Computed values

* C₈H₆O₄S₂W (space group P1̄), 2 GPa: SOGGA orientationally averaged effective hole mass (harmonic average) 3.295 m0
* WCr3P6Sb2 (space group Cm): OFR2 computed Eg 0.0 eV
* La₄CoBiSb (space group Amm2): r2SCAN+rVV10 atomic volume 30 A^3/atom
* Mg₂CoCuN₂ (space group Pmmm): PET-OMat-S (machine-learned potential) atomic volume 12 A^3/atom